formula & symmetry & case & functional & remark & result \\
\hline
gaseous CrCl4⁺ & - & doublet, cation of: chromium tetrachloride & ωB97X-D3(BJ) & - & Cr–Cl distance (center to ligand) 2.022 Å; smallest angle between two Cr–Cl bonds at the same Cr atom 108 °; largest ∠Cl–Cr–Cl 110 ° \\
Si-O bond breaking by HF(aq) in SiO2 modeled as a Si(OH)3-OSi(OSiH3)3 cluster & - & explicit solvation by 3 further H2O, 1 mol dm⁻³ etchant, by an associative mechanism & ωB97M-V/SMD//B3LYP-D4 & this method missed its lab check; in ωB97M-V/SMD it lies below a neighboring minimum, so is no barrier from that side & ΔG‡(TS2, H transfer) measured from the separated reactants at 25 °C 23.0 kJ mol⁻¹ \\
neutral Al atom interacting with a neutral Zn atom in vacuum & - & lowest state found, referenced to the free atoms & scalar-relativistic LDA & not checked against measurements & interatomic potential energy U(r) at r = 1.1 Å 37.89 eV; interatomic potential energy U(r) at r = 1.2 Å 25.38 eV; interatomic potential energy U(r) at r = 1.3 Å 17.36 eV; interatomic potential energy U(r) at r = 1.4 Å 12.00 eV; interatomic potential energy U(r) at r = 1.5 Å 8.099 eV; interatomic potential energy U(r) at r = 1.6 Å 5.319 eV \\
polar orthorhombic HfO2 doped with 6.25% Y (cation-site basis) with both compensating (1.56%) and uncompensated (3.12%) vacancies on the O sites & - & no applied stress, one SQS realization with cell contents Hf30Y2O61 & r2SCAN+rVV10 & an electronic state is unsure & cell volume divided by the number of cation sites 33.34 Å3; average polar anion displacement relative to the fluorite structure 0.284 Å \\
gadolinium- and cerium-doped Pca2_1 ZrO2 with the two dopants on 6.25% and 3.12% of the cation sites respectively and 1.56% of the O sites vacant for charge compensation & - & stress-free, single Zr29Gd2CeO63 special quasirandom structure, collective polarization reversal through the nonpolar tetragonal intermediate & PBEsol & the same calculation in r2SCAN+rVV10 missed its lab check; real films switch at far lower fields & theoretical intrinsic coercivity from the steepest slope of the polarization-reversal path, forward 7.0 MV/cm; intrinsic switching field from the maximum slope of the energy path, backward 4.9 MV/cm \\
wurtzite-type AlN with scandium substituted on 37.5% of the cation sites & - & no applied stress, one SQS realization with cell contents Al30Sc18N48 & HSE06 & the same calculation in r2SCAN+rVV10 missed its lab check & ε∞ (E ⊥ c) 4.80; ε∞ (E ∥ c) 5.03 \\
beta-Si3N4 & P63/m & Os on Si's site, net spin 2 μB at charge +2 and 1 μB at charge +1 & DD-r2SCAN & the spin is unsure; such values missed their lab check & Eem^vert (e⁻ capture, initial q = +2) 5.72 eV; E_opt (vertical), electron photoionization to the conduction band from charge +1 6.88 eV; vertical emission energy for radiative capture of a hole by the defect in charge state +1 0.07 eV; E_abs for hole photoemission to the valence band from q = +2 (vertical) 1.23 eV \\
otherwise H-covered Si(110) & - & reaction Br* + H* → HBr(g) (recombinative desorption) at two bonded surface atoms (Si-Br and Si-H), 1.25 nm² cell & transition-state theory on HSE06-D3(BJ)//r2SCAN+rVV10 with a ωB97M-V cluster correction & r2SCAN+rVV10 missed its lab check on barriers; the products lie above the transition state; the saddle may be that of another motion & base-10 logarithm of the barrier-crossing rate constant in s⁻¹ at 400 °C -8.8; base-10 logarithm of the barrier-crossing rate constant in s⁻¹ at 600 °C -3.7; base-10 logarithm of the barrier-crossing rate constant in s⁻¹ at 800 °C -0.5; base-10 logarithm of the barrier-crossing rate constant in s⁻¹ at 1000 °C 1.7 \\
neutral Tc atom interacting with a neutral Lu atom in vacuum & - & lowest state found, referenced to the free atoms & scalar-relativistic CCSD(T) & not checked against measurements & interatomic potential energy U(r) at r = 0.9 Å 344.5 eV; interatomic potential energy U(r) at r = 1 Å 204.0 eV; interatomic potential energy U(r) at r = 1.1 Å 122.0 eV; interatomic potential energy U(r) at r = 1.2 Å 73.23 eV; interatomic potential energy U(r) at r = 1.3 Å 43.50 eV; interatomic potential energy U(r) at r = 1.4 Å 25.17 eV \\
the gas-phase reaction Hf(OMe)3(OtBu) → Hf(OMe)2(OtBu) + OMe & - & - & PBE0-D3(BJ) & - & reactant Hf-O distance to the leaving group 1.916 Å; total WMBO to the leaving ligand 0.96; inverse compliance constant of the breaking bond 405 N/m; QTAIM charge of the leaving ligand in the reactant -0.68 e; non-ZPE-corrected dissociation energy to fragments in their unrelaxed geometries 505 kJ mol⁻¹ \\
clean CoSi2(111) with the surface stacking sequence Si/Co/Si & - & Ta atom (in C8H24N4Ta; bonded to 4 N, and to Co and Si of the surface) of reacted Ta(NMe2)5 (split into C8H24N4Ta (on Co and Si) and C2H6N (on Si)), at a coverage of 0.91/nm² & r2SCAN on r2SCAN+rVV10 geometries & other products may be lower & net Bader charge of the tantalum atom in the ground state 2.24 e; atoms-in-molecules (AIM) charge on Ta with the core vacancy present and its charge counted 1.72 e; Bader electrons gained by the adsorbate upon core-hole creation (overestimates the charge transfer) 1.18 \\
SiF2(OSiH3)2 + NH3 → SiF2(NH2)(OSiH3) + SiH3(OH) (in water) & - & purely implicit solvation in pure water, undissociated molecules at 1 M & ωB97M-V/SMD//B3LYP-D4 & checked against only a few measurements & Gibbs free energy change for the reaction at 25 °C 40.4 kJ mol⁻¹; Eel(products) − Eel(reactants) 44.6 kJ mol⁻¹ \\